[PBE] Fe₇Ni intermetallic [C2/m], +1.6% strain applied along the [100] axis: a = 5.027 angstrom, cell parameter along the b axis = 16.12 angstrom, c = 2.466 angstrom, calculated density = 7.942 g/cm3, mean nearest-neighbour distance = 2.464 angstrom, minimum distance from Ni to its nearest neighbors = 2.466 angstrom